{"formula": "an extra Ge atom in hydrogenated amorphous silicon carbide (SiC:H) with 42% H", "case": "charge +2, mean over cells' lowest sites", "xc": "r²SCAN", "remark": "this method missed its lab check; the glass is a bond-switching model; charge or spin leaves the guest in some cells", "separation of the germanium atom from its closest neighbor [angstrom]": 1.66}